Simulation summary

compound & space group & system & theory & remark & result \\
\hline
ZrFe₂Si₂ (001) surface & I4/mmm, no. 139 & - & DFT-r2SCAN & - & surface energy σ 2.25 J m-2 \\
Li₆WN₄ & P4₂/nmc, no. 137 & - & DFT-r2SCAN & - & ρ 4.31 g/cm3; cohesive energy 4.23 eV/atom \\
HfMoO₅ & C2/c, no. 15 & - & DFT-HSE06 & - & magnetization M 0.00 Bohr magnetons per atom \\
Ti2GeO6 & Ibam & - & r²SCAN+U & - & computed direct band gap 4.50 eV \\
half-Heusler HfCoBi & - & - & DFT-r2SCAN & - & formation enthalpy -0.32 eV/atom \\
Ni₇Pt₃ & Pmm2, no. 25 & Al in an interstitial position (Alᵢ) & DFT-r2SCAN & with one Pt atom pushed out of its site & voltage for inserting one aluminum atom -0.32 V; relaxation volume of one Al interstitial 20.8 Å3 \\
AlTaO₄ & C2/m, no. 12 & - & DFT-HSE06 & - & computed electronic band gap 5.81 eV \\
PdHg (100) surface & P2₁3, no. 198 & - & DFT-r2SCAN & - & surface energy σ 0.81 J m-2 \\
Sc₆Se₂S₃ (131) surface & C2/m, no. 12 & - & DFT-r2SCAN & - & surface energy σ 0.63 J m-2 \\
Ba₃HgIn & Pmc2₁, no. 26 & - & r²SCAN+rVV10 & - & volume per atom 41.9 Å³/atom \\
RhSn11O24 & Pmmm & - & DFT-r2SCAN & - & formation enthalpy -1.77 eV/atom \\
La₂Pt₂In & P4/mbm, no. 127 & - & DFT-r2SCAN & - & compression modulus 88 GPa \\
Hf36B & P-3m1 & no spin & DFT-r2SCAN & - & formation enthalpy -0.02 eV/atom \\
BiMg₈Sc₁₅O₃₂ & R-3m, no. 166 & NM calculation & r²SCAN0 & - & ρ 3.92 g/cm3 \\
Co₁₀SnB₃ & Fm-3m, no. 225 & - & DFT-r2SCAN & - & ρ 8.59 g/cm3; decomposition energy ΔE_d (compound minus competing phases) 81 meV per atom; cohesive energy 4.98 eV/atom; DOS(E_F) 0.96 per eV per atom \\
AgFe2Mo3O12 & P-1 & (001) surface & r²SCAN+U & - & E_ads(H) on an anion -0.33 eV \\